First-principles data

Q: What does HSE06-D3(BJ)//r2SCAN+rVV10 give for the reaction Al(NMe2)3* → Al vacancy + Al(NMe2)3(g) at a top Al atom (originally bonded to 5 F) on amorphous AlF3 (1.39 nm² cell) (remark: not checked against measurements; one site of one small amorphous model)?
A: The desorption energy of the etch product is 4.00 eV.

Task: estimate the HSE06-D3(BJ)//r2SCAN+rVV10 result for the reaction Co(HCOO)2* → Co vacancy + Co(HCOO)2(g) at a top Co atom (originally bonded to 5 Cl) on (10-14)-oriented CoCl2 surface (1.49 nm² cell) (remark: not checked against measurements).
Answer: desorption energy of the etch product 2.69 eV

Task: estimate the ωB97M-V//r2SCAN+rVV10 result for the reaction Hf(py)* + 4 F* → Hf vacancy + HfF4(py)(g) (py = pyridine) at a top Hf atom (originally bonded to 6 F) on (100)-oriented HfF4 surface (1.52 nm² cell) (remark: not checked against measurements).
Answer: desorption energy of the etch product 4.43 eV

Task: estimate the r2SCAN+rVV10 result for the reaction La(Me2amd)2* + F* → La vacancy + LaF(Me2amd)2(g) (Me2amd = N,N'-dimethylacetamidinate) at a top La atom (originally bonded to 9 F) on (0001)-oriented LaF3 surface (1.33 nm² cell) (remark: not checked against measurements; a state may be metastable).
Answer: desorption energy of the etch product 5.58 eV

Q: What does r2SCAN+rVV10 give for the reaction Ga(PMe3)* + 3 F* → Ga vacancy + GaF3(PMe3)(g) at a top Ga atom (originally bonded to 5 F) on five-coordinate site of GaF3(01-12) (2.01 nm² cell) (remark: not checked against measurements)?
A: The desorption energy of the etch product is 5.57 eV.

Task: estimate the RPBE//r2SCAN+rVV10 result for the reaction YH* + 2 F* → Y vacancy + YHF2(g) at a top Y atom (originally bonded to 8 F) on (010)-oriented YF3 surface (1.66 nm² cell) (remark: not checked against measurements).
Answer: desorption energy of the etch product 3.61 eV

Task: estimate the ωB97M-V//r2SCAN+rVV10 result for the reaction Sc(CH3)3* → Sc vacancy + Sc(CH3)3(g) at a top Sc atom (originally bonded to 5 F) on five-coordinate site of ScF3(100) (1.62 nm² cell) (remark: not checked against measurements; the vacancy's form may be peculiar to r2SCAN+rVV10).
Answer: desorption energy of the etch product 4.48 eV

Q: What does ωB97M-V//r2SCAN+rVV10 give for the reaction Ca(hfac)2* → Ca vacancy + Ca(hfac)2(g) at a top Ca atom (originally bonded to 7 F) on (111)-oriented CaF2 surface (1.52 nm² cell) (remark: not checked against measurements)?
A: The desorption energy of the etch product is 4.95 eV.

Q: What does RPBE//r2SCAN+rVV10 give for the reaction Al(PMe3)* + 3 F* → Al vacancy + AlF3(PMe3)(g) at a top Al atom (originally bonded to 2 O and 2 F) on amorphous-phase Al2O3, θ(F) = 7.2 nm⁻² (1.11 nm² cell) (remark: not checked against measurements; one patch of a glass that a learned potential made; the surface is metastable, as it has a lower form)?
A: The desorption energy of the etch product is 1.20 eV.

Q: What does r2SCAN+rVV10 give for the reaction La(CH3)* + 2 Cl* → La vacancy + LaCl2(CH3)(g) at a top La atom (originally bonded to 8 Cl) on (10-10)-oriented LaCl3 surface (1.96 nm² cell) (remark: not checked against measurements)?
A: The desorption energy of the etch product is 4.73 eV.

Task: estimate the rev-vdW-DF2//r2SCAN+rVV10 result for the reaction Ga(CO)2* + 3 F* → Ga vacancy + GaF3(CO)2(g) at a top Ga atom (originally bonded to 3 F and 2 O) on fluorinated β-Ga2O3(010), with 11.6 F per nm² (1.37 nm² cell) (remark: not checked against measurements; a state may be metastable; the surface is metastable, as it has a lower form).
Answer: desorption energy of the etch product 3.57 eV

Task: estimate the RPBE//r2SCAN+rVV10 result for the reaction Zr(HCOO)2* + 2 F* → Zr vacancy + ZrF2(HCOO)2(g) at a top Zr atom (originally bonded to already come out onto the surface, 6.4 Å from its site, and has 6 F) on fluorinated monoclinic ZrO2(-111), with 18.0 F per nm² (in a rebuilt form of the surface, 1.33 nm² cell) (remark: not checked against measurements; includes a rearrangement of the surface; the surface has many rebuilt forms, and lower ones may exist; the surface is metastable, as it has a lower form).
Answer: desorption energy of the etch product 0.22 eV

Q: What does r2SCAN+rVV10 give for the reaction Zr(acac)4* → Zr vacancy + Zr(acac)4(g) at a top Zr atom (originally bonded to 6 F) on β-ZrF4(-111) (1.80 nm² cell) (remark: not checked against measurements; a state may be metastable)?
A: The desorption energy of the etch product is 2.67 eV.

Task: estimate the ωB97M-V//r2SCAN+rVV10 result for the reaction Ni(NH3)* + 2 Cl* → NiCl2(NH3)(g) at the added Ni atom (originally bonded to 4 Cl) on NiCl2(10-14) slab with one more NiCl2 unit (1.44 nm² cell) (remark: not checked against measurements).
Answer: desorption energy of the etch product 1.95 eV

Task: estimate the rev-vdW-DF2//r2SCAN+rVV10 result for the reaction NiCl2* → Ni vacancy + NiCl2(g) at a top Ni atom (originally bonded to 5 F) on (110)-oriented NiF2 surface (1.20 nm² cell) (remark: not checked against measurements; a state may be metastable; its electronic state is in doubt).
Answer: desorption energy of the etch product 3.30 eV

Q: What does RPBE//r2SCAN+rVV10 give for the reaction SnCl* + 3 F* → Sn vacancy + SnF3Cl(g) at a top Sn atom (originally bonded to 6 F) on (001)-oriented SnF4 surface (1.65 nm² cell) (remark: not checked against measurements)?
A: The desorption energy of the etch product is 1.27 eV.

Q: What does HSE06-D3(BJ)//r2SCAN+rVV10 give for the reaction Hf(C2H5)2* + 2 F* → Hf vacancy + HfF2(C2H5)2(g) at a top Hf atom (originally bonded to 6 F) on HfF4(100) (1.52 nm² cell) (remark: not checked against measurements)?
A: The desorption energy of the etch product is 3.05 eV.

Task: estimate the ωB97M-V//r2SCAN+rVV10 result for the reaction Hf(py)* + 4 Cl* → Hf vacancy + HfCl4(py)(g) (py = pyridine) at a top Hf atom (originally bonded to 4 O and 3 Cl) on Cl-terminated m-HfO2(-111) (9.2 Cl nm⁻²) (1.31 nm² cell) (remark: not checked against measurements; includes the strain of a crowded layer; may include a rearrangement of the surface).
Answer: desorption energy of the etch product 2.33 eV

Q: What does r2SCAN+rVV10 give for the reaction Zn(dmae)* + F* → Zn vacancy + ZnF(dmae)(g) (dmae = 2-dimethylaminoethoxide) at a top Zn atom (originally bonded to 4 F and 1 O) on fluorinated wurtzite ZnO(10-10) with 11.9 F/nm² (1.34 nm² cell) (remark: not checked against measurements; the surface is metastable, as it has a lower form)?
A: The desorption energy of the etch product is 3.39 eV.

Q: What does r2SCAN+rVV10 give for the reaction Cu(C2H5)2* → Cu vacancy + Cu(C2H5)2(g) at a top Cu atom (originally bonded to 4 Cl) on CuCl2(001) (1.67 nm² cell) (remark: not checked against measurements; a lower magnetic state may exist; a state may be metastable; an electron also moves, which the equation doesn't show; its electronic state is in doubt)?
A: The desorption energy of the etch product is 3.63 eV.

Q: What does RPBE//r2SCAN+rVV10 give for the reaction Al(PMe3)* + 3 F* → Al vacancy + AlF3(PMe3)(g) at a top Al atom (originally bonded to 4 F and 2 O) on glassy AlOF (in a rebuilt form of the surface, 1.39 nm² cell) (remark: not checked against measurements; a state may be metastable; one site of one small amorphous model)?
A: The desorption energy of the etch product is 1.64 eV.

Task: estimate the rev-vdW-DF2//r2SCAN+rVV10 result for the reaction Li(OCH3)* → Li vacancy + Li(OCH3)(g) at a top Li atom (originally bonded to 5 F) on LiF(100) (1.18 nm² cell) (remark: not checked against measurements).
Answer: desorption energy of the etch product 3.47 eV

Task: estimate the r2SCAN+rVV10 result for the reaction MgI* + F* → Mg vacancy + MgFI(g) at a top Mg atom (originally bonded to 5 F) on (110)-oriented MgF2 surface (1.58 nm² cell) (remark: not checked against measurements).
Answer: desorption energy of the etch product 5.37 eV